First-principles data

tetragonal CoGeO6Te (space group P42nm), neutral O vacancy (VO), O-rich
functional: DFT (r2SCAN)
formation energy: 2.4 eV

tetragonal AlGeO6Ta (space group P42nm), interstitial F atom (F_i)
functional: r2SCAN, against HSE06's band edges
defect's donor level, below the conduction-band bottom: 1.96 eV
defect's acceptor level, above the valence-band top: 1.80 eV
defect's deepest level, from the nearer band edge: 1.80 eV

tetragonal Ir4Sn5 (space group P-4c2)
functional: DFT (r2SCAN)
volume: 20 Å³/atom

cubic Bi4Ge3O12 (space group I-43d)
functional: r2SCAN+rVV10
magnetic moment: 0.0 μB/atom

triclinic MgO8Pb2Sn2Zn7 (space group P1), (001) surface plane
functional: r2SCAN+rVV10
surface energy: 0.4 J/m2

Ti4SnC3 (space group P63/mmc)
functional: DFT (r2SCAN)
magnetic moment: 0.0 μB/atom

monoclinic Ba2O8TiZr2 (space group Cm)
functional: DFT (r2SCAN)
magnetic moment: 0.0 μB/atom

rhombohedral CsNaO (space group R-3m)
functional: hybrid DFT (HSE06)
calculated least direct gap: 2.88 eV